First-principles data

1. gallium nitride (GaN), interstitial carbon atom, with the pure elements as reservoirs: rev-vdW-DF2 with HSE06 band edges (remark: a lower state may be missing; not checked against measurements) formation energy with Fermi level in mid gap 5.08 eV, most stable charge with Fermi level in mid gap 1 e
2. O$_2$ adsorbed on Si-terminated t-MoSi$_2$(112): rev-vdW-DF2 (remark: this method missed its lab check; the surface itself rearranges; some starts fell apart, so it may be short-lived) adsorption energy (negative if bound) -2.32 eV, formation energy (against H2O(g) and H2(g)) 2.53 eV
3. gaseous Ta(vinyl)F4, name: tetrafluoro(vinyl)tantalum: binary-encounter-Bethe (BEB) theory on Hartree-Fock orbitals with an ωB97M-V threshold (remark: not checked against measurements; Hartree-Fock's electronic state may differ from DFT's) total electron-impact ionization cross section at 12 eV 0.101 Å², total electron-impact ionization cross section at 15 eV 0.587 Å², total electron-impact ionization cross section at 20 eV 1.88 Å², total electron-impact ionization cross section at 30 eV 5.40 Å², total electron-impact ionization cross section at 50 eV 9.05 Å², total electron-impact ionization cross section at 70 eV 10.5 Å²
4. Ni$_2$Zn$_3$Ge (Fd-3m, No. 227), r2SCAN structure: r2SCAN + Boltzmann transport with a constant mean free path (remark: this method missed its lab check) ordinary weak-field Hall coefficient at 295 K (negative if electron-like) 2.29 ×10⁻¹⁰ m³/C
5. Al(CH$_3$)$_3$ on Al/Ir-terminated IrAl(110): r2SCAN+rVV10//rev-vdW-DF2 (remark: the same calculation in rev-vdW-DF2 missed its lab check; a bond is so stretched that an adsorbate may be little more than its pieces; some starts fell apart, so it may be short-lived) adsorption energy (negative if bound) -2.07 eV, formation energy (against Al(s), CH4(g) and H2(g)) 0.11 eV
6. single W atom adsorbed on the Ru(0001) surface at a biaxial tensile strain of 1.5%: RPBE (remark: the same calculation in r2SCAN+rVV10 missed its lab check on metal adatoms) adsorption energy from the free atom (negative if bound) -6.435 eV
7. electron-impact ion-pair formation from gas-phase AuF$_2$ giving AuF⁺ and F⁻: ωB97M-V//ωB97X-D3(BJ) (remark: not checked against measurements) thermochemical threshold energy at 0 K 10.41 eV
8. intrinsic stacking fault on the (111) plane of an fcc Cu$_{0.917}$Ge$_{0.083}$ random solid solution, without segregation: r²SCAN (remark: this method missed its lab check) fault energy -7.5 mJ/m²
9. 2×1-reconstructed Si(100) slab with both atoms of every dimer singly H-terminated, surface Si atom (bonded to 3 Si, and to In of the adsorbate; 1.2 Å below the adsorbate-free surface's top heavy atom; one of 2 alike) beside reacted InMe3 (split into CH3In (on Si) and 2 × CH3 (on Si)), coverage 0.85 per nm²: r2SCAN ΔSCF on r2SCAN+rVV10 geometries (remark: its lab check passed, but had no case like this; other products may be lower) core-level Si 2p3/2 binding energy (from the vacuum level of the adsorbate-free surface, calibrated to one measured line) 103.65 eV, core-level Si 2p3/2 binding-energy shift (relative to the substrate's own line) -0.20 eV, initial-state part of the Si 2p3/2 shift (relative to the substrate's own line) -0.19 eV, final-state (screening) part of the Si 2p3/2 shift (relative to the substrate's own line) -0.01 eV
10. bare amorphous Al2O3, intact adsorbed H2S, coverage 0.90 per nm²: r2SCAN on r2SCAN+rVV10 geometries (remark: one small patch, and a learned potential made the glass; at best metastable, as a reacted form is lower) shift of the vacuum level by the adsorbate (relative to the adsorbate-free surface) -0.53 eV
11. hydroxylated monoclinic ZrO$_2$ (-111) surface with a bridging OH density of 4.5 nm⁻², reaction [C4H9S]* + MoCl5 → Cl* + [C4H9S]MoCl4 at a full inhibitor layer of butanethiol (bound by BuSH + OH* → C4H9S* + H2O; 3.0 per nm²), 1.33 nm² cell: HSE06-D3(BJ)//r2SCAN+rVV10 (remark: not checked against measurements) reaction energy (from the separated reactants to the separated products) -0.29 eV
12. am-InGaZnO$_4$, O atom (bonded to 3 Ga; 3.18 Å from the defect) at interstitial H (charge -1; as a hydroxyl; nearest metals Ga at 2.4 Å, Ga at 2.6 Å, Zn at 2.9 Å, In at 2.9 Å and Zn at 3.0 Å): LAK on r2SCAN geometries (remark: such values missed their lab check; a learned potential made the glass; it may ionize in a larger cell; metals trap two of the electrons, and in HSE06 such forms are almost never as stable as charge +1; includes a lasting rearrangement of the glass) quadrupole coupling C_Q of ¹⁷O 5.24 MHz